| Formula | Symmetry | Method | Result |
|---|---|---|---|
| K4V2O5Se2 | C2/m | HSE06 | calculated smallest direct gap 2.40 eV; calculated band-gap energy (incl. SOC) 2.23 eV |
| NiScBC | P4/nmm, no. 129 | r2SCAN | bulk modulus K 187 GPa |
| SrPb2MnCl8 | P2/m | r2SCAN+U+rVV10 | Mn spin moment magnitude (with SOC) 4.51 Bohr magnetons |
| Sn6As2Te3Se | C2/m, no. 12 | HSE06 | calculated band-gap energy 0.00 eV |
| La4CmN5 | I4, no. 79 | r2SCAN | calculated band-gap energy (incl. SOC) 0.19 eV |
| C16H22CuN4O10 | P-1 | HSE06 | calculated smallest direct gap 3.90 eV |
| C18H8BrClF2O3 | P-1, no. 2 | r2SCAN+rVV10 shifted to the HSE06 gap | long-wavelength refractive index 1.86; high-frequency relative permittivity 3.47; refractive index at 589 nm 1.96; birefringence in the long-wavelength limit 0.257; birefringence at 589 nm 0.352; Abbe no. 10 |
| Pd4Ca3P4 | Immm, no. 71 | r2SCAN | shear modulus of elasticity 42.9 GPa; modulus of elasticity 113 GPa; Poisson's ratio ν 0.32; ρ 5.53 g/cc; incompressibility K 98.6 GPa; universal anisotropy index A^U 0.21 |
| MnK2F5 | C2/c, no. 15 | r2SCAN+U | energy separation to the next valence band of the same spin 1.49 eV |
| CuTi3Sn2P6O24 | P1, no. 1 | r2SCAN+U | volume 13.0 Å3/atom |
| SnIn2Br2Cl2 | C2/m, no. 12 | r2SCAN+rVV10 | absolute value of eQV_zz/h at the chlorine nucleus 9.74 MHz; highest Cl NQR frequency 5.51 MHz |
| InCdAuCa | Cmc2_1, no. 36 | r2SCAN | position of the reflectivity dip 630 nm; reflectivity at the dip 53 % |
| Y2SrSe4 | Cmcm, no. 63 | r2SCAN+rVV10 shifted to the HSE06 gap | RI at 589 nm (along a) 2.71; index of refraction for b-polarized light (589 nm) 2.68; nc(589 nm) 2.64 |
| GaIr2 | C2/m, no. 12 | r2SCAN | elastic stiffness C46 10.5 GPa |
| Sn4Au2Cu | C2/m, no. 12 | r2SCAN | bulk modulus K 74 GPa |
| CeBaP2 | R-3m, no. 166 | r2SCAN+rVV10 | Bader partial charge averaged over Ba sites 1.33 e; Bader partial charge averaged over Ce sites 1.73 e; Bader partial charge averaged over P sites -1.53 e |